{"compound": "CsReS4", "space_group": "I41/amd", "method": "GGA-PBE", "average electron effective mass [m₀]": 0.97}
{"compound": "Pb2TiSnO6", "space_group": "I4/m, tetragonal", "method": "r²SCAN", "average electron effective mass [m₀]": 0.38}
{"compound": "molybdenum(IV) selenide", "system": "2D form, fixed MoS2 cell", "method": "PBE+SOC", "average electron effective mass [m₀]": 0.53}
{"compound": "ZrSi7C8", "space_group": "P3m1", "method": "GLLB-SC", "average electron effective mass [m₀]": 0.47}
{"compound": "GeSi4C7", "space_group": "P-6, hexagonal", "method": "GFN1-xTB (tight binding)", "remark": "doubtful: it relaxed to a cell whose proportions differ from the given one's by over 8%", "average electron effective mass [m₀]": 0.34}
{"compound": "cassiterite (stannic oxide)", "method": "GGA-PBE", "average electron effective mass [m₀]": 0.16, "measured": "electron mass = 0.3 m_e (density-of-states)"}
{"compound": "Pb6SSe2Te3", "space_group": "C2/m, monoclinic", "system": "(001)-plane biaxial strain: +3.6%, cell clamped out of plane", "method": "LDA", "average electron effective mass [m₀]": 0.12}
{"compound": "SbI3Cl8", "space_group": "P-1, triclinic", "system": "+1% strain applied along the [100] axis", "method": "PBE+D3", "remark": "doubtful", "average electron effective mass [m₀]": 2.51}
{"compound": "Mg3Cd3Zn2S8", "space_group": "C2/m, monoclinic", "system": "pressurized to 4.5 GPa", "method": "vdW-DF-cx", "remark": "doubtful", "average electron effective mass [m₀]": 0.27}
{"compound": "SrCaHf2O6", "space_group": "I-42m, tetragonal", "method": "LDA", "average electron effective mass [m₀]": 0.87}
{"compound": "33R-carborundum", "method": "GGA-PBEsol", "average electron effective mass [m₀]": 0.49, "measured": "SiC (phase not stated): electron mass = 0.6 m_e"}
{"compound": "TiSiC2", "space_group": "P3m1", "method": "optB88-vdW", "remark": "doubtful", "average electron effective mass [m₀]": 0.95}
{"compound": "Ga3AlAs4", "space_group": "P3m1, trigonal", "method": "GLLB-SC", "average electron effective mass [m₀]": 0.07}
{"compound": "CsCaIBr2", "space_group": "P4/mmm, tetragonal", "method": "r2SCAN+D3(BJ)", "average electron effective mass [m₀]": 0.66}
{"compound": "orthorhombic zinc silicon nitride", "space_group": "Pna21, orthorhombic", "system": "(001)-plane biaxial strain: +1%, cell clamped out of plane", "method": "PBE+D3(BJ)+U", "average electron effective mass [m₀]": 0.33}
{"compound": "CdHgZn2S4", "space_group": "Cm, monoclinic", "system": "-2% (100) biaxial strain", "method": "GGA-PBEsol", "average electron effective mass [m₀]": 0.11}
{"compound": "rutile hafnium dioxide", "space_group": "P42/mnm, tetragonal", "method": "PBEsol+U", "average electron effective mass [m₀]": 0.73}
{"compound": "Rb2NaYF6", "space_group": "Fm-3m, cubic", "system": "fixed Cs2NaYF6 cell", "method": "r²SCAN", "average electron effective mass [m₀]": 0.52}
{"compound": "TiSi5N8", "space_group": "I-4, tetragonal", "system": "pressurized to 9 GPa", "method": "GFN1-xTB (tight binding)", "average electron effective mass [m₀]": 3.52}
{"compound": "Ba2ZrTiO6", "space_group": "P4/mmm, tetragonal", "method": "PBE+U", "average electron effective mass [m₀]": 0.63}
{"compound": "BaPbSn2O6", "space_group": "I4mm, tetragonal", "method": "LDA+U", "average electron effective mass [m₀]": 0.20}
{"compound": "SnSi4C5", "space_group": "P3m1, trigonal", "method": "GGA-PBEsol", "average electron effective mass [m₀]": 0.40}
{"compound": "Sc2YInO6", "space_group": "R3", "system": "+0.5% biaxial strain in the (0001) plane", "method": "GLLB-SC", "average electron effective mass [m₀]": 0.56}
{"compound": "Sb2SeTe2", "system": "sheet, +0.75% biaxial strain in its plane", "method": "r²SCAN", "average electron effective mass [m₀]": 0.13}
{"compound": "Cd3Zn3TeS2Se3", "space_group": "P31m", "method": "GLLB-SC", "average electron effective mass [m₀]": 0.12}
{"compound": "beta-tridymite silicon dioxide", "system": "+3% [1-100]/[11-20] shear strain", "method": "revPBE+D3(BJ)", "average electron effective mass [m₀]": 3.62, "measured": "SiO2 (amorphous): electron mass = 0.5 m_e (film, tunnelling effective mass, thermally grown thin oxide, Fowler-Nordheim tunnelling)"}
{"compound": "CdZn3S4", "space_group": "P3m1, trigonal", "system": "+1.2% strain applied along the [1-100] axis", "method": "r²SCAN", "average electron effective mass [m₀]": 0.19}
{"compound": "Zr3Se5S", "system": "2D form", "method": "GGA-PBEsol", "average electron effective mass [m₀]": 0.38}
{"compound": "Mg6ZnO7", "space_group": "R-3m", "system": "+2% uniaxial strain along [11-20]", "method": "r²SCAN", "average electron effective mass [m₀]": 0.47}
{"compound": "MgCd3S2Se2", "space_group": "Cm", "system": "-3% biaxial strain in the (001) plane", "method": "r²SCAN", "average electron effective mass [m₀]": 0.16}
{"compound": "MgSnO2", "space_group": "P4mm", "method": "r2SCAN+D3(BJ)", "average electron effective mass [m₀]": 0.50}
{"compound": "BaSrZr2O6", "space_group": "Amm2", "system": "-2.4% uniaxial strain along [001]", "method": "r²SCAN", "average electron effective mass [m₀]": 0.50}